First-principles data

According to DFT (r2SCAN), an O atom (neighbours In at 2.02 Å (which has 5 O), In at 2.05 Å (5 O), In at 2.17 Å (5 O); 2.24 Å from the defect) at an O vacancy (charge +2; the missing O was bonded to 3 In; nearest metals In at 2.3 Å, In at 2.6 Å, In at 2.7 Å, Ga at 2.8 Å and Ga at 3.1 Å) in a-InGaZnO4 (cooling rate 3 K/ps) (remark: not checked against measurements; a learned potential made the glass; without the cell's charged background, about 0.2 eV higher per unit of positive charge; with the core hole its sign may differ) has an initial-state contribution to the O 1s binding energy shift from the average over O atoms in the defect-free film of 0.04 eV and an O 1s binding energy shift in the initial-state approximation, relative to the same atom without the defect of 0.76 eV.